crystal & space group & system & theory & remark & minimum local magnetic moment (negative if antiparallel to the largest) [μB] & net magnetic moment per 24-atom cell (sum of atomic moments) [μB] \\
\hline
NbP & I41md & free-standing 1.21 nm diameter [100] nanowire, 24 atoms per repeat, as Nb12P12 & RPBE on rescaled r2SCAN geometries & functionals differ widely on its moments; another spin state competes & -0.33 & 0.85 \\